Calculated properties

ZnMgSe2 [R3m] by optB88-vdW -> me* 0.12 m0
GaY2ScN4 [R-3m] by GGA-PBE -> me* 0.31 m0
BAlP2 [P-4m2] by GGA-PBEsol -> me* 0.43 m0
B1 lithium chloride, under 4 GPa by GGA-PBEsol -> me* 0.42 m0
sphalerite-type cadmium telluride by r²SCAN -> me* 0.09 m0 [measured: electron mass = 0.096 m_e (298 K, density-of-states)]
rock-salt strontium telluride, +1.6% biaxial strain parallel to (001), zero out-of-plane strain by GGA-PBEsol (remark: doubtful) -> me* 0.35 m0
rutile magnesium fluoride [P42/mnm], uniaxial [001] strain of +1% by PBE+D3(BJ) -> me* 0.53 m0
MgGeN2 (magnesium germanium nitride) [R-3m] by GGA-PBEsol -> me* 0.40 m0
ZnMgO2 [P3m1] by LDA -> me* 0.25 m0
BAl2P2As [I-4m2] by GGA-PBEsol -> me* 0.31 m0
AlYN2 [P3m1], +3% biaxial strain parallel to (0001) by PBEsol+SOC -> me* 0.23 m0
ZnBeS2 [P3m1] by WC -> me* 0.46 m0
3C-SiC [F-43m], at 6 GPa by LDA -> me* 0.29 m0 [measured: SiC (zincblende, F-43m) at ambient pressure: electron mass = 0.31 m_e]
Cu3AlRh2O6 [C2/m] by GGA-PBEsol -> me* 0.84 m0
GaBNP [P3m1], +3% biaxial strain parallel to (0001) by r²SCAN -> me* 0.23 m0
ZnMgTe2 [P-4m2], +1% biaxial strain parallel to (001) by WC -> me* 0.13 m0
AlSrSiH [P3m1] by GGA-PBEsol -> me* 0.24 m0
YTlSe2 [I4/mcm] by vdW-DF2 -> me* 0.50 m0
CaF2 [Fm-3m] by r²SCAN+rVV10 -> me* 0.56 m0
hexagonal lanthanum oxide, uniaxial [0001] strain of -3.6% by GGA-PBEsol -> me* 1.16 m0
Al2PAs [R3m] by LDA -> me* 0.31 m0
berndtite (tin disulfide) [P-3m1], -0.75% biaxial strain parallel to (0001) by r²SCAN+rVV10 -> me* 0.42 m0
Zn2HgS3 [P3m1] by AM05 -> me* 0.11 m0
BN [F-43m], -2% biaxial strain in the (001) plane by BLYP -> me* 0.40 m0